Calculated properties

| Compound | Symmetry | Functional | Upper band edge of the filled d manifold [eV] |
|---|---|---|---|
| SnCuMg | F-43m, no. 216 | r2SCAN | -2.80 |
| MgCuGa | Pnma | r2SCAN | -2.87 |
| LiMgPtSn | F-43m | r2SCAN | -2.08 |